Calculations on a hexagonal Nb4GaC2P(11-20) slab (P-6m2) (t_film = 4.8 Å) with DFT-HSE06 (remark: doubtful: it includes the strain energy of another functional's geometry) yield a specific surface energy of 2.59 J/m^2.

Calculations on a neutral tellurium vacancy (6-fold site) in orthorhombic BaCaMgTe3 (Cmcm) (36-atom cell, chemical potentials of the pure elements) with DFT-r2SCAN yield an E_f of 3.88 eV.